DFT results

CLiMg6ScTi2 (P3m1, #156) by r²SCAN -> formation energy -0.19 eV/atom
CaCo5O10 (C2/c, #15), temperature: 300 by Boltzmann equation in r²SCAN+U (remark: without scattering by spins) -> mean lattice thermal conductivity at 300 K by the Boltzmann equation in r2SCAN+U 22.36 W/(m K), lattice thermal conductivity in r2SCAN+U at 300 K in the worst direction 2.52 W/(m K), ratio of the lattice thermal conductivity in r2SCAN+U at 300 K in the best direction to that in the worst 15.7
Ru3OsGa4Al4 (C2) by r²SCAN -> density 8.79 g/cm³, energy above competing phases 9 meV/atom, cohesive energy 4.96 eV/atom
Al6BrFNa4O24Si6Tl4 (P2, #3), (110) face by r²SCAN -> surface energy 0.91 J/m2